Q: What does PBEsol give for Ru randomly substituted for Hf in cubic HfN [Fm-3m, No. 225] (defect-to-lattice-site ratio 2.9:100, corresponding to 6% of the hafnium positions) (remark: many defects may have changed form on relaxing)?
A: The shortest distance from Ru to the nearest Ru is 2.61 Å, the shortest distance from Ru to the nearest Hf is 2.57 Å, the shortest distance from Ru to the nearest N is 1.97 Å, the shortest distance from Hf to the nearest Hf is 3.03 Å, the shortest distance from Hf to the nearest N is 2.06 Å and the shortest distance from N to the nearest N is 2.87 Å.